Simulation summary

## monoclinic ScZn₁₂ [C2/m, No. 12], neutral Zn vacancy defect (Vac_Zn) (14-fold site), simulation box of 26 atoms
rev-vdW-DF2 results
mean density of states in a window of roughly ±0.4 eV centred on EF: 0.299 states/eV per atom